Computed values

Tl2SrPbI6 [C2/m], -4.5% biaxial strain in the (001) plane, other dimensions held; DFT (PBEsol); calculated energy gap: 2.2 eV
ScGaN2 [#166]; TPSS; V/N: 11 Å³/atom
GeSiC2 [#160]; DFT (PBEsol); ρ_calc: 4.621 g cm⁻³; mean NN distance: 1.909 Å; lattice parameter a: 3.164 Å; c: 15.51 Å; average nearest-neighbor distance at the 4-coordinate Ge site: 1.965 Å
InAlN2 [#8]; PBEsol0; calculated direct band gap: 2.998 eV; vs measured: Al0.5In0.5N (alloy, wurtzite, P63mc): optical gap 2.56 eV (film, sputtered on sapphire, degenerate n-type 10^20-10^21 cm-3, Burstein-Moss shifted)
kyanite (Al2SiO5); SevenNet-l3i5 (machine-learned potential); E_f: -2.9 eV per atom; vs measured: formation enthalpy -2593.7 kJ/mol (kyanite, 298 K)
Ba10InAl10Pb [#25]; DFT (PBEsol); V/N: 31 Å³/atom
tetragonal TiH2, +1.6% biaxial strain in the (001) plane; DFT (PBEsol) (remark: without LO-TO splitting); highest Γ-point phonon frequency: 1374 1/cm
Zr2Ti2NbN5 [#71]; SevenNet-l3i5 (machine-learned potential); V/N: 11 Å³/atom